Computed values

According to r2SCAN, Sc₆Ni₂In (Immm, #71) has a lightness (L*) of 77, a CIELAB a* of 2, a CIELAB b* of 3 and a CIELAB chroma C* of 4.

According to r2SCAN, AgZnGa₅ (C2/c, #15) has a lightness (L*) of 94, a CIELAB a* of 0.00, a CIELAB b* of 0.00 and a CIELAB chroma C* of 1.

At the r2SCAN+rVV10 level, rock salt EuSe shows a lightness (L*) of 47, a CIELAB a* of 0.00, a CIELAB b* of -4 and a CIELAB chroma C* of 4.

At the r2SCAN level, MgNiRh₂B (P4/mmm, #123) shows a lightness (L*) of 82, a CIELAB a* of -1, a CIELAB b* of -1 and a CIELAB chroma C* of 1.